1. In-Zn-O in the amorphous phase (In:Zn at. ratio 1:1), In atom (bonded to 5 O; to 6 O without the defect; 2.85 Å from the defect) at an O vacancy holding two H (charge 0; as two H on metals; the missing O was bonded to 3 In and 1 Zn; nearest metals Zn at 1.9 Å, In at 2.1 Å, In at 2.2 Å, In at 2.8 Å and In at 3.0 Å): HSE06 on r2SCAN geometries (remark: such values missed their lab check, which had only other elements; a learned potential made the glass) nuclear quadrupole interaction constant C_Q(¹¹⁵In) 148 MHz
2. a-In–Ga–Zn–O with cation ratio In:Ga:Zn = 3:1:1, In atom (bonded to 6 O at 2.09 to 2.49 Å), quenched structure 5, no defects: HSE06 on r2SCAN geometries (remark: such values missed their lab check, which had only other elements; a learned potential made the glass) nuclear quadrupole interaction constant C_Q(¹¹⁵In) 255 MHz
3. In-Zn-O in the amorphous phase (In:Zn at. ratio 5:1), In atom (bonded to 6 O and 1 H; to 6 O without the defect; 2.24 Å from the defect) at interstitial H (charge -1; as H on metal; nearest metals In at 1.8 Å, In at 2.2 Å, In at 2.8 Å, In at 3.0 Å and In at 3.3 Å): LAK on r2SCAN geometries (remark: such values missed their lab check, which had only other elements; a learned potential made the glass; the structure isn't a minimum in HSE06; usually not the lowest form at this charge) nuclear quadrupole interaction constant C_Q(¹¹⁵In) -260 MHz
4. In-Ga-O in the amorphous phase (In:Ga at. ratio 3:1), In atom (with a share of the trapped electrons; neighbours O at 2.07, 2.22 and 2.33 Å; nearest metal In at 3.06 Å; 4.11 Å from the defect) at interstitial H (charge -1; as a hydroxyl; nearest metals In at 2.3 Å, In at 2.4 Å, In at 2.7 Å, In at 2.9 Å and In at 2.9 Å): r2SCAN (remark: such values missed their lab check, which had only other elements; a learned potential made the glass; metals trap two of the electrons, and in HSE06 such forms are almost never as stable as charge +1) nuclear quadrupole interaction constant C_Q(¹¹⁵In) -355 MHz, EFG asymmetry parameter η 0.48